Calculated properties

Within r2SCAN+rVV10, tantalum tungsten vanadium sulfide (TaWV2S8) (Pmm2) is found to have a DOS near E_F (about ±0.4 eV) of 0.271 states/eV per atom, a spin polarisation in the vicinity of the Fermi level of -27.10 % and a largest on-site spin moment of 1.360 μ_B.